## LaMnGe (P4/nmm), neutral Mn vacancy, 24 atoms per supercell, pure elements as reference
HSE06 results
remark: doubtful: it includes the strain energy of another functional's geometry
E<sub>f</sub>: 1.18 eV

## In<sub>6</sub>Ga<sub>2</sub>Bi (C2/m)
OFR2 results
remark: doubtful: it includes the strain energy of another functional's geometry
ΔH<sub>f</sub>: 0.07 eV atom⁻¹

## Sc4Pd4SnPb (P4/m)
PET-OMat-S (machine-learned potential) results
K<sub>0</sub>: 93 GPa

## AgCu<sub>3</sub>Al<sub>2</sub> (11-20) surface (P3m1), 6.9 Å thick film
PET-OMAD-S (machine-learned potential) results
surface energy per unit area: 1.37 J m-2